Computed values

1. HgInGaTe4 (Ama2): mBJ directionally averaged hole effective mass (harmonic mean) 0.253 m_e
2. Tl4TiSnF12 (P-3m1): r2SCAN+rVV10 directionally averaged hole effective mass (harmonic mean) 1.679 m_e
3. ordered Sc0.5Al0.5N (P4/mmm), +1.5% shear, axes [100] and [001]: DFT (r2SCAN) directionally averaged hole effective mass (harmonic mean) 0.352 m_e, strain energy per atom 1.535 meV per atom, shearing stress 3.277 GPa
4. Zn3ScGaO6 (R3m): DFT (PBE) directionally averaged hole effective mass (harmonic mean) 0.903 m_e